compound & space group & case & lab value & method & result \\
\hline
VSe & P6$_{3}$/mmc & spin-unpolarized & - & r2SCAN+rVV10 & crystallographic density D$_{x}$ 7.00 g cm⁻³; crystal binding energy relative to isolated atoms 4.42 eV atom⁻¹; DOS(E$_{F}$) 0.896 per eV per atom \\
Li$_{3}$TaSe$_{4}$ & I$\bar{4}$2m & - & - & r2SCAN+rVV10 & crystallographic density D$_{x}$ 4.35 g cm⁻³; crystal binding energy relative to isolated atoms 4.13 eV atom⁻¹ \\
Cu$_{2}$O & Ima2 & - & Cu2O (phase not stated): density 6 g/cm³ (cubic crystals) & r2SCAN+U+rVV10 & crystallographic density D$_{x}$ 6.22 g cm⁻³ \\
Ti$_{3}$C$_{2}$As & P$\bar{3}$m1 & - & - & r²SCAN & crystallographic density D$_{x}$ 5.47 g cm⁻³; formation energy with respect to competing phases 50 meV/atom; crystal binding energy relative to isolated atoms 6.32 eV atom⁻¹; DOS(E$_{F}$) 0.47 per eV per atom \\
W$_{3}$ZnC$_{2}$N$_{2}$ & P6$_{3}$/mmc & - & - & r²SCAN & crystallographic density D$_{x}$ 13.71 g cm⁻³; formation energy with respect to competing phases 16 meV/atom; crystal binding energy relative to isolated atoms 6.57 eV atom⁻¹; DOS(E$_{F}$) 0.09 per eV per atom \\
FeCo$_{3}$B$_{4}$ & Pm & - & - & r²SCAN & crystallographic density D$_{x}$ 7.46 g cm⁻³; formation energy with respect to competing phases 26 meV/atom; crystal binding energy relative to isolated atoms 5.68 eV atom⁻¹; DOS(E$_{F}$) 0.28 per eV per atom \\
K$_{4}$Li$_{3}$Tl$_{2}$Ga$_{3}$F$_{18}$ & R$\bar{3}$m & - & - & r²SCAN & crystallographic density D$_{x}$ 4.78 g cm⁻³; formation energy with respect to competing phases 10 meV/atom; crystal binding energy relative to isolated atoms 4.16 eV atom⁻¹ \\
Pt$_{4}$Au$_{3}$In & P4/mmm & - & - & r²SCAN & crystallographic density D$_{x}$ 18.61 g cm⁻³; formation energy with respect to competing phases 70 meV/atom; crystal binding energy relative to isolated atoms 4.57 eV atom⁻¹; DOS(E$_{F}$) 0.43 per eV per atom \\
Na$_{2}$HfGeO$_{5}$ & P2$_{1}$/c & - & - & r2SCAN+rVV10 & crystallographic density D$_{x}$ 5.39 g cm⁻³; formation energy with respect to competing phases 2 meV/atom; crystal binding energy relative to isolated atoms 5.63 eV atom⁻¹ \\
NiNb$_{3}$F$_{18}$ & P$\bar{1}$ & - & - & r2SCAN+rVV10 & crystallographic density D$_{x}$ 3.97 g cm⁻³; formation energy with respect to competing phases 24 meV/atom; crystal binding energy relative to isolated atoms 4.96 eV atom⁻¹ \\
RbSbOF$_{4}$ & P4/m & - & - & r2SCAN+rVV10 & crystallographic density D$_{x}$ 4.23 g cm⁻³; crystal binding energy relative to isolated atoms 4.03 eV atom⁻¹ \\
Fe$_{3}$PtB & Pm$\bar{3}$m & - & - & r²SCAN & crystallographic density D$_{x}$ 10.41 g cm⁻³; formation energy with respect to competing phases 325 meV/atom; crystal binding energy relative to isolated atoms 5.13 eV atom⁻¹; DOS(E$_{F}$) 0.68 per eV per atom \\
WSi$_{2}$N$_{4}$ & R$\bar{3}$m & - & - & r²SCAN & crystallographic density D$_{x}$ 6.62 g cm⁻³; formation energy with respect to competing phases -72 meV/atom; crystal binding energy relative to isolated atoms 6.31 eV atom⁻¹ \\
Ca$_{2}$LaTaO$_{6}$ & R3 & - & - & r²SCAN & crystallographic density D$_{x}$ 5.90 g cm⁻³; crystal binding energy relative to isolated atoms 6.74 eV atom⁻¹ \\
Sc$_{2}$S$_{3}$ & C2/m & - & Sc2S3 (Fddd): cohesive energy 5.71 eV per atom (heats of formation); Sc2S3 (orthorhombic, Fddd): density 2.91 g/cm³ (298 K) & r²SCAN & crystallographic density D$_{x}$ 2.82 g cm⁻³; formation energy with respect to competing phases 64 meV/atom; crystal binding energy relative to isolated atoms 5.52 eV atom⁻¹ \\
Ca3HgSn2As2Se2 & P-3m1 & - & - & r2SCAN+rVV10 & crystallographic density D$_{x}$ 5.32 g cm⁻³; crystal binding energy relative to isolated atoms 3.80 eV atom⁻¹ \\